DFT results

Compound & Space group & Case & Theory & Remark & Result \\
\hline
KSbP2O8 & R-3 & substitutional arsenic impurity at the oxygen site (4-fold site), sublattice concentration 1/32 & DFT (r2SCAN) & - & total magnetic moment per cell 1 Bohr magnetons; largest local spin magnetic moment μ_spin 0.344 Bohr magnetons \\
MoNb2Hf & P4/mmm & (110)-oriented surface, d_slab = 4.6 Å & r²SCAN+SOC & - & surface energy γ 2.20 J m-2 \\
Cu2PuSi2 & I4/mmm & (100)-oriented surface, d_slab = 7.9 Å & DFT-PBEsol & not the ground state & total magnetic moment per atom 1.08 Bohr magnetons per atom \\
AlMo3W2N6 & P3m1 & - & MS-B86bl & - & density of states within about 0.4 eV of the Fermi energy 0.564 states/eV per atom \\